r²SCAN predicts that monoclinic PbZn(BO₃)₂ in P2₁/c, #14 has a magnetic moment of 0.00 μB per atom.
r2SCAN+U gives monoclinic VSbO₅ in C2/c, #15 a density of 4.16 g/cm³ and an energy above competing phases of -34 meV/atom.
r2SCAN+rVV10 gives monoclinic WMo₂Te₆ in Cm, #8 a bulk modulus of 39 GPa.
r²SCAN gives rhombohedral MnHfO₃(011̄5) in R3c, #161 (remark: may be polar) a surface energy of 1.57 J/m².
r²SCAN predicts that neutral v(Ni) in orthorhombic WNiPt in Ama2, #40 has a change of the net moment by a vacancy of 0.00 μB.
r²SCAN gives dellaite (Ca₆Si₃O₁₁(OH)₂) a formation energy of -3.05 eV per atom.
r2SCAN+U ΔSCF, scaled to measurement gives orthorhombic Sr₂LaAlO₅ in Pbcm, #57 an estimated energy of Ce³⁺'s lowest 4f-5d absorption of 2.88 eV.
r2SCAN+rVV10 gives triclinic Ni₃CrO₄(SO₄)₂ in P1̄, #2 a magnetic moment of 0.00 μB per atom.
r²SCAN predicts that Ru4B3 in P63mc has a magnetic moment of 0.00 μB per atom.
r²SCAN gives tetragonal Fe₉Ni₁₆Hg₄Bi in P4/mmm, #123 a bulk modulus of 119 GPa.
r²SCAN predicts that hexagonal TaVN₂(202̄3) in P6̄m2, #187 has a surface energy of 3.09 J/m².
HSE gives orthorhombic LuTh₂GeSi₄ in Amm2, #38 a density of 8.14 g/cm³ and an energy above competing phases of 52 meV/atom.